transition-state theory on HSE06-D3(BJ)//r2SCAN+rVV10 run on a-Si3N4 with 4.3 NH2/nm² and 4.3 NH/nm², MoCl5 adsorbed on a full inhibitor layer of butyltrihydroxysilane (bound by Si(nBu)(OH)3 + NH2* → SiC4H11O3* + NH3; 3.4 per nm²), 1.16 nm² surface unit cell, gas-phase pressure of 10 Pa (remark: not checked against measurements; its electronic state is in doubt; one patch of a glass that a learned potential made; the slab has a lower form; with estimated vibrations) finished: log10 of the equilibrium site occupancy (fraction of sites) by the intact molecule at 400 °C, neglecting reactions = -8.5
transition-state theory on optB88-vdW//r2SCAN+rVV10 run on clean (0001) facet of Ru, TiI4 adsorbed on a full inhibitor layer of aniline (bound by aniline → C6H6N* + ½ H2; 1.9 per nm²), 1.57 nm² surface unit cell, gas-phase pressure of 10 Pa (remark: not checked against measurements; with estimated vibrations) finished: log10 of the equilibrium site occupancy (fraction of sites) by the intact molecule at 400 °C, neglecting reactions = 0.0
transition-state theory on optB88-vdW//r2SCAN+rVV10 run on pristine Si–Co–Si trilayer-terminated CoSi2(111), MoO2Cl2 adsorbed on a full inhibitor layer of butanethiol (bound by BuSH → C4H9S* + H*; 3.6 per nm²), less one molecule per cell,, 1.10 nm² surface unit cell, gas-phase pressure of 10 Pa (remark: not checked against measurements; with estimated vibrations) finished: log10 of the equilibrium site occupancy (fraction of sites) by the intact molecule at 400 °C, neglecting reactions = -0.2
transition-state theory on rev-vdW-DF2//r2SCAN+rVV10 run on bare TiC(100), MoOCl4 adsorbed, 1.21 nm² cell, gas at 10 Pa (remark: not checked against measurements) finished: log10 of the equilibrium site occupancy (fraction of sites) by the intact molecule at 250 °C, neglecting reactions = 0.0
transition-state theory on optB88-vdW//r2SCAN+rVV10 run on α-cristobalite SiO2(101) slab terminated with OCH3 at 4.9 groups/nm², MoOCl4 adsorbed, 1.63 nm² surface unit cell, gas-phase pressure of 10 Pa (remark: not checked against measurements) finished: log10 of the equilibrium site occupancy (fraction of sites) by the intact molecule at 250 °C, neglecting reactions = -6.8
transition-state theory on r2SCAN+rVV10 run on clean (111) facet of Cu, RuO4 adsorbed on a full inhibitor layer of butyltrihydroxysilane (bound by Si(nBu)(OH)3 → SiC4H11O3* + ½ H2; 5.4 per nm²), less one molecule per cell,, 1.48 nm² surface unit cell, gas-phase pressure of 10 Pa (remark: not checked against measurements; it binds more strongly between the inhibitors; the reference layer relaxed to a lower form; with estimated vibrations) finished: log10 of the equilibrium site occupancy (fraction of sites) by the intact molecule at 250 °C, neglecting reactions = -3.4
transition-state theory on r2SCAN+rVV10 run on amorphous MoO3 with 4.1 OH/nm² (model of the native oxide on Mo), bis(ethylcyclopentadienyl)ruthenium adsorbed on a full inhibitor layer of (dimethylamino)trimethylsilane (bound by SiMe3(NMe2) + H* → SiC3H9* + C2H7N; 2.7 per nm²), less one molecule per cell,, 1.46 nm² surface unit cell, gas-phase pressure of 10 Pa (remark: not checked against measurements; one patch of a glass that a learned potential made; with estimated vibrations) finished: log10 of the equilibrium site occupancy (fraction of sites) by the intact molecule at 250 °C, neglecting reactions = -4.4
transition-state theory on rev-vdW-DF2//r2SCAN+rVV10 run on bare TiN(100) slab, Mo(CO)6 adsorbed on a full inhibitor layer of acetic acid (bound by AcOH → C2H3O2* + ½ H2; 5.6 per nm²), 1.78 nm² surface unit cell, gas-phase pressure of 10 Pa (remark: not checked against measurements; with estimated vibrations) finished: log10 of the equilibrium site occupancy (fraction of sites) by the intact molecule at 250 °C, neglecting reactions = -9.8
transition-state theory on optB88-vdW//r2SCAN+rVV10 run on amorphous HfO2 with 6.7 OH/nm² after O-H* + Ru(cymene)(chd) → O-Ru(cymene)(chd·H)*, H2 adsorbed, 1.19 nm² surface unit cell, gas-phase pressure of 10 Pa (remark: not checked against measurements; one patch of a glass that a learned potential made) finished: log10 of the equilibrium site occupancy (fraction of sites) by the intact molecule at 250 °C, neglecting reactions = -7.7
transition-state theory on rev-vdW-DF2//r2SCAN+rVV10 run on clean (110) facet of W, H2 adsorbed on a full inhibitor layer of diethyl sulfide (bound by Et2S → C2H5S* + C2H5*; 2.7 per nm²), 1.48 nm² surface unit cell, gas-phase pressure of 10 Pa (remark: r2SCAN+rVV10 missed its lab check on layers' densities and losses; the reference surface relaxed to a lower form) finished: log10 of the equilibrium site occupancy (fraction of sites) by the intact molecule at 250 °C, neglecting reactions = -6.0
transition-state theory on r2SCAN+rVV10 run on bare C54 TiSi2(001) surface, MoCl5 adsorbed on a full inhibitor layer of 3-hexyne (bound by hexyne → C6H9* + H*; 2.6 per nm²), 1.57 nm² surface unit cell, gas-phase pressure of 10 Pa (remark: not checked against measurements; the adsorbed precursor has a lower state, perhaps behind a barrier; the slab has a lower form; with estimated vibrations) finished: log10 of the equilibrium site occupancy (fraction of sites) by the intact molecule at 400 °C, neglecting reactions = 0.0
transition-state theory on ωB97M-V//r2SCAN+rVV10 run on OH-terminated amorphous Al2O3 (7.2 OH nm⁻²), WOCl4 adsorbed on a full inhibitor layer of (dimethylamino)trimethylsilane (bound by SiMe3(NMe2) + H* → SiC3H9* + C2H7N; 2.7 per nm²), less one molecule per cell,, 1.11 nm² surface unit cell, gas-phase pressure of 10 Pa (remark: not checked against measurements; one patch of a glass that a learned potential made; the adsorbed precursor has a lower state, perhaps behind a barrier; the slab has a lower form; with estimated vibrations) finished: log10 of the equilibrium site occupancy (fraction of sites) by the intact molecule at 400 °C, neglecting reactions = -3.0
transition-state theory on rev-vdW-DF2//r2SCAN+rVV10 run on bare Mo(110), (cyclopentadienyl)indium adsorbed on a full inhibitor layer of aniline (bound by aniline → C6H6N* + ½ H2; 2.6 per nm²), 1.54 nm² cell, gas at 10 Pa (remark: not checked against measurements; with estimated vibrations) finished: log10 of the equilibrium site occupancy (fraction of sites) by the intact molecule at 250 °C, neglecting reactions = -8.2
transition-state theory on HSE06-D3(BJ)//r2SCAN+rVV10 run on rutile SnO2(110), hydroxylated (terminal OH: 4.7 nm⁻², bridging OH: 4.7 nm⁻²), MoO2Cl2 adsorbed on a full inhibitor layer of (dimethylamino)trimethylsilane (bound by SiMe3(NMe2) + H* → SiC3H9* + C2H7N; 2.3 per nm²), 1.29 nm² surface unit cell, gas-phase pressure of 10 Pa (remark: not checked against measurements; sensitive to the slab's thickness; with estimated vibrations) finished: log10 of the equilibrium site occupancy (fraction of sites) by the intact molecule at 400 °C, neglecting reactions = -9.9
transition-state theory on rev-vdW-DF2//r2SCAN+rVV10 run on bare Pt(111), HfCl4 adsorbed on a full inhibitor layer of butanal (bound by butanal → C4H7O* + ½ H2; 5.4 per nm²), less one molecule per cell,, 1.67 nm² cell, gas at 10 Pa (remark: not checked against measurements; the reference layer relaxed to a lower form; with estimated vibrations) finished: log10 of the equilibrium site occupancy (fraction of sites) by the intact molecule at 250 °C, neglecting reactions = -5.8
transition-state theory on HSE06-D3(BJ)//r2SCAN+rVV10 run on Cu2O(100) with 5.6×10¹⁴ cm⁻² bridging OH (copper native oxide model), HfCl4 adsorbed on a full inhibitor layer of acetylacetone (enol) (bound by Hacac + OH* → C5H7O2* + H2O; 2.8 per nm²), less one molecule per cell,, 1.43 nm² surface unit cell, gas-phase pressure of 10 Pa (remark: not checked against measurements; with estimated vibrations) finished: log10 of the equilibrium site occupancy (fraction of sites) by the intact molecule at 250 °C, neglecting reactions = 0.0
transition-state theory on r2SCAN+rVV10 run on clean (111) facet of Ir, HfCl4 adsorbed on a full inhibitor layer of (dimethylamino)trimethylsilane (bound by SiMe3(NMe2) → SiC5H14N* + ½ H2; 1.9 per nm²), less one molecule per cell,, 1.59 nm² surface unit cell, gas-phase pressure of 10 Pa (remark: not checked against measurements; with estimated vibrations) finished: log10 of the equilibrium site occupancy (fraction of sites) by the intact molecule at 250 °C, neglecting reactions = 0.0
transition-state theory on optB88-vdW//r2SCAN+rVV10 run on OH-terminated amorphous TiO2 (4.1 OH nm⁻²), HfCl4 adsorbed on a full inhibitor layer of trimethoxy(propyl)silane (bound by Si(nPr)(OMe)3 + H* → SiC5H13O2* + CH4O; 2.0 per nm²), 1.46 nm² surface unit cell, gas-phase pressure of 10 Pa (remark: not checked against measurements; it binds more strongly between the inhibitors; one patch of a glass that a learned potential made; with estimated vibrations) finished: log10 of the equilibrium site occupancy (fraction of sites) by the intact molecule at 250 °C, neglecting reactions = -0.2
transition-state theory on HSE06-D3(BJ)//r2SCAN+rVV10 run on native oxide of Co metal (wurtzite CoO(0001) model, 5.7 bridging OH groups per nm²), H2O adsorbed on a full inhibitor layer of (dimethylamino)trimethylsilane (bound by SiMe3(NMe2) + H* → SiC3H9* + C2H7N; 2.8 per nm²), 1.40 nm² surface unit cell, gas-phase pressure of 10 Pa (remark: r2SCAN+rVV10 missed its lab check on layers' densities and losses; includes a rearrangement of the surface) finished: log10 of the equilibrium site occupancy (fraction of sites) by the intact molecule at 250 °C, neglecting reactions = -8.1
transition-state theory on rev-vdW-DF2//r2SCAN+rVV10 run on amorphous WO3 with 4.1 OH per nm² (a model of tungsten's native oxide), H2 adsorbed on a full inhibitor layer of acetic acid (bound by AcOH + OH* → C2H3O2* + H2O; 3.4 per nm²), 1.46 nm² cell, gas at 10 Pa (remark: r2SCAN+rVV10 missed its lab check on layers' densities and losses; one patch of a glass that a learned potential made; the reference surface relaxed to a lower form) finished: log10 of the equilibrium site occupancy (fraction of sites) by the intact molecule at 250 °C, neglecting reactions = -7.3
transition-state theory on optB88-vdW//r2SCAN+rVV10 run on GaN(0001), with OH on three in four of the top Ga atoms and H2O on the rest, MoCl5 adsorbed, 1.05 nm² cell, gas at 10 Pa (remark: not checked against measurements; a lower, reacted state exists; includes a surface proton's move; the polar slab has an unscreened field; the slab has a lower form) finished: log10 of the equilibrium site occupancy (fraction of sites) by the intact molecule at 250 °C, neglecting reactions = 0.0